1. trigonal La2O3(01-11) on trigonal Ac2O3(01-11): r2SCAN+rVV10 with HSE06 band edges barrier height for holes going from La2O3 to Ac2O3 -0.172 eV, barrier height for electrons going from Ac2O3 to La2O3 0.221 eV
2. C2/c NdNbO4(110) on P42/mnm SnO2(100): r2SCAN+rVV10 with HSE06 band edges (remark: 4f levels left out) barrier height for holes going from NdNbO4 to SnO2 1.20 eV, barrier height for electrons going from SnO2 to NdNbO4 3.53 eV
3. Fm-3m KF(100) on F-43m SiGe(110), fit 2: r2SCAN+rVV10 with HSE06 band edges barrier height for holes going from KF to SiGe -2.95 eV, barrier height for electrons going from SiGe to KF 4.44 eV
4. P63mc InN(10-10) on Pnnm InS(101): r2SCAN+rVV10 with HSE06 band edges barrier height for holes going from InN to InS -1.14 eV, barrier height for electrons going from InS to InN -2.34 eV